First-principles data

Ag4 Ge1 Se6 Si1 (Cm, monoclinic) by r²SCAN -> softest optical mode frequency at q = 0 (negative if unstable) 14.37 cm-1
Cl2 Se1 Zn2 (P-3m1, trigonal) by PBEsol+D3 -> softest optical mode frequency at q = 0 (negative if unstable) 76.04 cm-1
Bi2 S3 Sb1 Sc6 (C2/m, monoclinic), -1.6% uniaxial strain along [010] by GGA-PBEsol -> softest optical mode frequency at q = 0 (negative if unstable) 69.72 cm-1
NaZnSH (R-3m), on the lattice of NaZnSeH by GGA-PBEsol -> softest optical mode frequency at q = 0 (negative if unstable) 51.16 cm-1, one-third of the trace of the high-frequency dielectric tensor 4.589, zero-frequency electronic refractive index (directional average) 2.142, extraordinary minus ordinary refractive index -0.228
ZnMoN<sub>2</sub> (zinc molybdenum nitride) (P6<sub>3</sub>/mmc, hexagonal) by r²SCAN -> softest optical mode frequency at q = 0 (negative if unstable) 71.71 cm-1
MnFeF6 (R-3) by PET-OMat-S (machine-learned potential) (remark: not the ground state) -> softest optical mode frequency at q = 0 (negative if unstable) -595.1 cm-1
Cs<sub>2</sub>KMoF<sub>6</sub> (cesium potassium molybdenum fluoride) (Fm-3m, cubic) by Hartree-Fock -> softest optical mode frequency at q = 0 (negative if unstable) 40.04 cm-1
As1 In1 Se1 Zn1 (R3m, rhombohedral) by r²SCAN -> softest optical mode frequency at q = 0 (negative if unstable) 48.23 cm-1, average κ<sub>L</sub> at room temperature 9.503 W m-1 K-1, lattice contribution to the thermal conductivity normal to the c axis at room temperature 9.230 W m-1 K-1, c-axis κ<sub>lat</sub> at room temperature 10.05 W m-1 K-1, lattice thermal conductivity (κ<sub>xx</sub> + κ<sub>yy</sub> + κ<sub>zz</sub>)/3 at room temperature with one isotope per element 9.628 W m-1 K-1
HfW intermetallic (Fd-3m, cubic) by GGA-PBEsol -> softest optical mode frequency at q = 0 (negative if unstable) 118.0 cm-1
CdThF6 (Fm-3m) by GGA-PBEsol -> softest optical mode frequency at q = 0 (negative if unstable) 21.45 cm-1, one-third of the trace of the high-frequency dielectric tensor 2.082, zero-frequency electronic refractive index (directional average) 1.443, extraordinary minus ordinary refractive index 0.000
LiHfIrGe (F-43m) by GGA-PBEsol -> softest optical mode frequency at q = 0 (negative if unstable) 162.9 cm-1, one-third of the trace of the high-frequency dielectric tensor 16.80, zero-frequency electronic refractive index (directional average) 4.099, extraordinary minus ordinary refractive index 0.000
Pt<sub>3</sub>Zn<sub>2</sub>Al intermetallic (Cmmm, orthorhombic) by HSE06 -> softest optical mode frequency at q = 0 (negative if unstable) -41.81 cm-1
KLaS2 (R-3m), +3% uniaxial strain along [1-100], other dimensions held by HSE06 -> softest optical mode frequency at q = 0 (negative if unstable) 81.93 cm-1
antifluorite Mg<sub>2</sub>Si, +2.4% uniaxial strain along [001] by HSE06 -> softest optical mode frequency at q = 0 (negative if unstable) 242.0 cm-1
TiCuAg intermetallic (I4mm, tetragonal) by HSE06 -> softest optical mode frequency at q = 0 (negative if unstable) 167.2 cm-1
Ar (Pm-3n, cubic) by HSE06+D3 (remark: doubtful: two programs disagree under rVV10) -> softest optical mode frequency at q = 0 (negative if unstable) 30.04 cm-1
GaAl<sub>5</sub>P<sub>6</sub> (gallium aluminum phosphide) (P-4m2, tetragonal), at 4 GPa by GGA-PBEsol -> softest optical mode frequency at q = 0 (negative if unstable) 75.06 cm-1, average κ<sub>L</sub> at room temperature 41.69 W m-1 K-1, lattice contribution to the thermal conductivity normal to the c axis at room temperature 46.48 W m-1 K-1, c-axis κ<sub>lat</sub> at room temperature 32.12 W m-1 K-1, lattice thermal conductivity (κ<sub>xx</sub> + κ<sub>yy</sub> + κ<sub>zz</sub>)/3 at room temperature with one isotope per element 42.21 W m-1 K-1
Al1 B3 N4 (P-4m2, tetragonal), +1.5% uniaxial strain along [110] by GGA-PBEsol -> softest optical mode frequency at q = 0 (negative if unstable) 274.9 cm-1, average κ<sub>L</sub> at room temperature 220.2 W m-1 K-1, lattice contribution to the thermal conductivity normal to the c axis at room temperature 259.4 W m-1 K-1, c-axis κ<sub>lat</sub> at room temperature 141.8 W m-1 K-1, lattice thermal conductivity (κ<sub>xx</sub> + κ<sub>yy</sub> + κ<sub>zz</sub>)/3 at room temperature with one isotope per element 244.1 W m-1 K-1
Ta5Mn (P4/mmm) by GGA-PBEsol -> softest optical mode frequency at q = 0 (negative if unstable) 63.42 cm-1
MgNbCo<sub>2</sub> intermetallic (P4/mmm, tetragonal), on the lattice of MgNbPt2 by GGA-PBEsol -> softest optical mode frequency at q = 0 (negative if unstable) 60.57 cm-1
ScAgZn<sub>2</sub> intermetallic (Fm-3m, cubic) by HSE03 -> softest optical mode frequency at q = 0 (negative if unstable) 123.4 cm-1
Y<sub>2</sub>CuAgC (yttrium copper silver carbide) (P4/mmm, tetragonal) by GGA-PBEsol -> softest optical mode frequency at q = 0 (negative if unstable) 59.34 cm-1
tetragonal Ni2FeMgC (P4/mmm), -1.5% uniaxial strain along [100] by GGA-PBEsol -> softest optical mode frequency at q = 0 (negative if unstable) 106.8 cm-1
Bi3 O2 Sb1 Te4 (Cm, monoclinic) by MACE-MPA-0+D3(BJ) (machine-learned potential) -> softest optical mode frequency at q = 0 (negative if unstable) 33.00 cm-1